Calculated properties

[PBEsol] tetragonal AlAgPtRu2 in I4mm, #107, +3% axial strain in the [110] direction: density of states within about 0.2 eV of the Fermi energy = 1.096 states/eV per atom, axial stress under uniaxial loading (tensile positive) = 5.340 GPa
[r²SCAN] rhombohedral BiNbLi2Se6 in R-3, #148, external pressure of 1.5 GPa: density of states within about 0.2 eV of the Fermi energy = 0.539 states/eV per atom
[PBEsol] GaAs in P63/mmc: density of states within about 0.2 eV of the Fermi energy = 0.421 states/eV per atom, average electron speed at the Fermi level = 8.563 10⁵ m/s, E − E_ZB = 297.9 meV per atom
[PBE] orthorhombic HfTi3CN3 in Amm2, #38, +0.75% (100) biaxial strain: density of states within about 0.2 eV of the Fermi energy = 0.380 states/eV per atom, ΔE vs. the undeformed cell = 1.851 meV per atom, half-trace of the in-plane stress tensor (compression negative) = 3.945 GPa
[PBEsol] tetragonal GeScGaSe4 in I-4m2, #119: density of states within about 0.2 eV of the Fermi energy = 0.282 states/eV per atom
[r2SCAN+rVV10] monoclinic Nb3Ta2N5 in C2/m, #12, external pressure of 8 GPa: density of states within about 0.2 eV of the Fermi energy = 0.369 states/eV per atom
[r²SCAN] orthorhombic GaMn2B in Pmn21, #31: density of states within about 0.2 eV of the Fermi energy = 0.447 states/eV per atom, DOS spin polarization near E_F = -32.75 %, largest single-site spin moment (m_max) = 2.710 μB
[PBE] trigonal ScGe2BiSe5 in P3m1, #156: density of states within about 0.2 eV of the Fermi energy = 0.214 states/eV per atom